- β-Si3N4(0001) with 6.0 OH and 6.0 NH per nm², carrying the product of Ru(dmbd)(CO)3 → Ru(dmbd)(CO)2* + CO, reaction Ru(dmbd)(CO)2* + H2 → Ru(dmbd)(CO)2(H2) (which leaves the surface), 1.50 nm² supercell, gas pressure 10 Pa: transition-state theory on HSE06-D3(BJ)//r2SCAN+rVV10 (remark: not checked against measurements; the saddle may be that of another motion; the slab has a lower form) log10 of the net rate per site in s⁻¹ at 150 °C, for this reaction in the absence of competing ones -0.4, log10 of the net rate per site in s⁻¹ at 250 °C, for this reaction in the absence of competing ones 0.5, log10 of the net rate per site in s⁻¹ at 350 °C, for this reaction in the absence of competing ones 1.2, log10 of the net rate per site in s⁻¹ at 450 °C, for this reaction in the absence of competing ones 1.7
- amorphous SiO₂ with 4.1 OH/nm², reaction O-H* + Ru(PhEt)(Et-chd) → O-Ru(Et-chd)(PhEt·H)* (Ru(PhEt)(Et-chd) = (1-ethyl-1,4-cyclohexadiene)(ethylbenzene)ruthenium), 1.45 nm² supercell, gas pressure 10 Pa: transition-state theory on rev-vdW-DF2//r2SCAN+rVV10 (remark: this method missed its lab check on sticking probabilities; a lower path may exist; an approximate top, which may be no true saddle; one patch of a glass that a learned potential made; the adsorbed and transition states count from slightly different forms of the surface; the product can fall back, so it assumes a further step that takes 1 s; the slab has a lower form; with estimated vibrations) log10 of the net rate per site in s⁻¹ at 150 °C, for this reaction in the absence of competing ones -7.2, log10 of the net rate per site in s⁻¹ at 250 °C, for this reaction in the absence of competing ones -8.8, log10 of the net rate per site in s⁻¹ at 350 °C, for this reaction in the absence of competing ones -9.9, log10 of the net rate per site in s⁻¹ at 450 °C, for this reaction in the absence of competing ones -10.6